When hydridodimethylaluminium adsorbed on methylated a-SiO2 representing SiOCH, with surface densities of 2.8 nm⁻² for Si-CH3 and 1.4 nm⁻² for OH (supercell area of 1.45 nm²) is calculated with transition-state theory on r²SCAN+rVV10 (remark: not checked against measurements; one patch of a glass that a learned potential made; the slab may have a lower form), the Arrhenius activation energy of molecular desorption (250 °C) is 1.02 eV, the log10 of the prefactor of molecular desorption in s⁻¹ (250 °C) is 17.7, the log10 of the rate constant of molecular desorption in s⁻¹ (150 °C) is 5.5, the log10 of the rate constant of molecular desorption in s⁻¹ (250 °C) is 7.9, the log10 of the rate constant of molecular desorption in s⁻¹ (350 °C) is 9.4 and the log10 of the rate constant of molecular desorption in s⁻¹ (450 °C) is 10.5. When tetrakis(dimethylamido)hafnium adsorbed on a full inhibitor layer of methanesulfonic acid (bound by MeSO3H → CH3SO3* + ½ H2; 6.1 per nm²), less one molecule per cell, on bare tungsten(110) (supercell area of 1.48 nm²) is calculated with transition-state theory on optB88-vdW//r²SCAN+rVV10 (remark: not checked against measurements; its electronic state is in doubt; with estimated vibrations), the Arrhenius activation energy of molecular desorption (250 °C) is 0.85 eV, the log10 of the rate constant of molecular desorption in s⁻¹ (150 °C) is 8.9, the log10 of the rate constant of molecular desorption in s⁻¹ (250 °C) is 10.9 and the log10 of the rate constant of molecular desorption in s⁻¹ (350 °C) is 12.2. When bis(ethylcyclopentadienyl)ruthenium adsorbed on Ru(0001), with a full layer of H in fcc hollows (1.01 nm² cell) is calculated with transition-state theory on r²SCAN+rVV10 (remark: not checked against measurements; another reaction may be faster), the Arrhenius activation energy of molecular desorption (250 °C) is 0.86 eV, the log10 of the prefactor of molecular desorption in s⁻¹ (250 °C) is 16.9, the log10 of the rate constant of molecular desorption in s⁻¹ (150 °C) is 6.6, the log10 of the rate constant of molecular desorption in s⁻¹ (250 °C) is 8.6, the log10 of the rate constant of molecular desorption in s⁻¹ (350 °C) is 9.9 and the log10 of the rate constant of molecular desorption in s⁻¹ (450 °C) is 10.8. We ran transition-state theory on r²SCAN+rVV10 on WCl5 adsorbed on a full inhibitor layer of acetylacetone (enol) (bound by Hacac + NH2* → C5H7O2* + NH3; 3.4 per nm²), less one molecule per cell, on amorphous Si3N4 with 4.3 NH2 and 4.3 NH per nm² (1.16 nm² cell) (remark: not checked against measurements; one patch of a glass that a learned potential made; the slab has a lower form; with estimated vibrations) and found that its Arrhenius activation energy of molecular desorption (400 °C) is 1.71 eV, its log10 of the prefactor of molecular desorption in s⁻¹ (400 °C) is 19.0, its log10 of the rate constant of molecular desorption in s⁻¹ (250 °C) is 2.5, its log10 of the rate constant of molecular desorption in s⁻¹ (400 °C) is 6.1 and its log10 of the rate constant of molecular desorption in s⁻¹ (550 °C) is 8.5. When bis(ethylcyclopentadienyl)ruthenium adsorbed on a full inhibitor layer of acetic acid (bound by AcOH + OH* → C2H3O2* + H2O; 6.7 per nm²) on a-HfO2 slab with 6.7 surface OH per nm² (supercell area of 1.19 nm²) is calculated with transition-state theory on rev-vdW-DF2//r²SCAN+rVV10 (remark: not checked against measurements; one patch of a glass that a learned potential made; with estimated vibrations), the Arrhenius activation energy of molecular desorption (250 °C) is 0.54 eV, the log10 of the rate constant of molecular desorption in s⁻¹ (150 °C) is 11.7 and the log10 of the rate constant of molecular desorption in s⁻¹ (250 °C) is 13.0.